DFT results

crystal & system & theory & remark & result \\
\hline
amorphous ZnSnO$_{3}$ network & one H2 molecule & r2SCAN+rVV10 & not checked against measurements; a learned potential made the glass; for the intact gas, which may also react with the glass; in some cells one of the path's saddles is unconfirmed, so the barrier may be too low, or a lower path may be missing, or the gas reacts beyond the saddle, or the energy may include a settling of the glass & median activation energy of permeability for 3 model cells (peak of the lowest-barrier path across the glass, gas-phase reference) 1.66 eV; ZPE-corrected E$_{a}$ for permeation (energy maximum on the lowest-barrier route through the amorphous solid, relative to the free gaseous permeant, median of 3 cells) 1.85 eV \\
amorphous TiSi$_{2}$O$_{6}$ network & one N2 molecule, at one cell's bottleneck, in a ring of 1 Ti, 7 Si and 8 O atoms, centred 1.7 Å from the nearest atom of the undisturbed glass, closest contact N to O 2.64 Å & PBE0-D3(BJ) on r2SCAN+rVV10 geometries & not checked against measurements; a learned potential made the glass & permeation barrier (highest point on the lowest-barrier path through the glass, relative to the free gas) 1.09 eV; migration energy E$_{m}$ (deepest site to the peak of the lowest-barrier path across the glass) 1.31 eV \\